Simulation summary

Formula, Symmetry, System, Theory, Phonon-limited basal-plane resistivity at 300 K [μΩ-cm], Phonon-limited resistivity along the c axis at 300 K [μΩ-cm], e-ph coupling constant, Electronic mean free path at T = 300 K [nm]
MoPd5, P-62m, -, r²SCAN, 48.06, 44.32, 0.390, 3.203
tetragonal ZnMoSb, I4mm, -, r²SCAN, 60.88, 90.32, 0.551, 2.229
ZrMo, P4/nmm, -, PBEsol, 18.22, 27.99, 0.586, 4.632
rhombohedral GaAu2Ba, R-3m, -, r²SCAN, 18.01, 188.0, 0.694, 5.767
trigonal CoTe2, P-3m1, -, PBEsol, 18.62, 41.30, 0.477, 6.652
tetragonal NbHfTi2C4, P4mm, with the lattice vectors of Ti2TaNbC4, r²SCAN, 19.26, 15.65, 0.437, 8.386
Y3PtAl3Sn2, P-62m, -, PBEsol, 49.46, 75.08, 0.608, 4.960
RhPd, R-3m, -, r²SCAN, 10.15, 8.601, 0.430, 5.190
tetragonal SnRh6Mo, P4/mmm, with the lattice vectors of MoRh6Ga, PBEsol, 11.92, 14.75, 0.300, 8.168
trigonal Mo2Nb2TiN5, P3m1, -, r²SCAN, 52.77, 238.7, 0.378, 5.256
trigonal RuVMoC, P-3m1, -, r²SCAN, 38.32, 51.05, 0.690, 2.587
Pd4CuIn3, P4/mmm, on the lattice of Pd4CuAl3, r²SCAN, 4.178, 4.970, 0.206, 26.55